DFT results

Ta8Si (I4/mmm) was studied in r2SCAN (remark: doubtful: the cell is unstable against strain in DFT), where its second-order elastic constant C11 equals 214.7 GPa, its second-order elastic constant C12 equals 237.1 GPa, its second-order elastic constant C13 equals 164.2 GPa, its second-order elastic constant C33 equals 278.2 GPa and its second-order elastic constant C44 equals 93.84 GPa. Within PBEsol, CsCl-type ReAl is found to have a mean atomic volume of 14.0 Å³ per atom.